Task: estimate the PBEsol result for ordered Cd0.5Zn0.5Te [P3m1] (P = 6 GPa).
Answer: (V − V0)/V0 -10.02 %

Q: What does r2SCAN give for Mg3Cu2O4Cl2 [I4/mmm] (at 6 GPa)?
A: The (V − V0)/V0 is -12.24 %.

Task: estimate the PBEsol result for YInSnMoS8 [I-4m2] (P = 4.5 GPa).
Answer: (V − V0)/V0 -6.159 %

Q: What does PBE give for ZrNb3N4 [R-3m] (P = 2 GPa)?
A: The (V − V0)/V0 is -0.674 %.

Q: What does PBEsol give for ScNbAs2 [P-6m2] (P = 2.5 GPa)?
A: The (V − V0)/V0 is -1.923 %.

Q: What does PBE give for MnS [P6_3/mmc] (P = 6 GPa)?
A: The (V − V0)/V0 is -12.53 %.

Task: estimate the LDA result for ordered PbS0.8Se0.2 [I4/mmm] (P = 1.5 GPa).
Answer: (V − V0)/V0 -2.339 %

Task: estimate the PBEsol result for RbAgI2 [P-3m1] (at 3 GPa).
Answer: (V − V0)/V0 -9.541 %

Q: What does PBEsol give for YTaO4 [P-4m2] (P = 1.5 GPa)?
A: The (V − V0)/V0 is -0.776 %.

Task: estimate the PBE result for PdO2 [P42/mnm] (at 4 GPa).
Answer: (V − V0)/V0 -2.075 %

Q: What does PBEsol give for GaAlO3 [R-3] (at 4.5 GPa)?
A: The (V − V0)/V0 is -1.859 %.

Task: estimate the PBE+D3(BJ) result for SnMoSe4 [P-3m1] (P = 2 GPa).
Answer: (V − V0)/V0 -3.866 %

Task: estimate the PBEsol result for MnCoPt4Al2 [R-3m] (P = 10 GPa).
Answer: (V − V0)/V0 -4.258 %

Q: What does PBE give for La2PbHfO6 [R-3] (at 4 GPa)?
A: The (V − V0)/V0 is -4.224 %.

Q: What does PBEsol give for CaPbTi2O6 [P4/mmm] (P = 2 GPa)?
A: The (V − V0)/V0 is -1.022 %.

Task: estimate the LDA result for MgTe [P6_3/mmc] (P = 8 GPa).
Answer: (V − V0)/V0 -13.36 %

Q: What does r²SCAN+D3(BJ) give for Sn5MgO6 [P4mm] (P = 6 GPa)?
A: The (V − V0)/V0 is -12.28 %.

Q: What does rev-vdW-DF2 give for ordered W0.5Mo0.5Te2 [P-6m2] (P = 1 GPa)?
A: The (V − V0)/V0 is -2.549 %.

Q: What does PBE+D3(BJ) give for GeSiC2 [R3m] (at 1.5 GPa)?
A: The (V − V0)/V0 is -21.83 %.

Q: What does PBEsol give for ordered W0.5Mo0.5Co3 [P-6m2] (P = 10 GPa)?
A: The (V − V0)/V0 is -3.079 %.

Task: estimate the PBE result for Ta3W2C5 [I4/mmm] (at 2 GPa).
Answer: (V − V0)/V0 -0.583 %

Q: What does PBE give for ScZnTlC2 [P-4m2] (P = 10 GPa)?
A: The (V − V0)/V0 is -12.28 %.

Q: What does rev-vdW-DF2 give for In4C2Ge [R3m] (P = 8 GPa)?
A: The (V − V0)/V0 is -11.72 %.

Q: What does PBE give for Hf5Al2C3 [R-3m] (at 4 GPa)?
A: The (V − V0)/V0 is -2.520 %.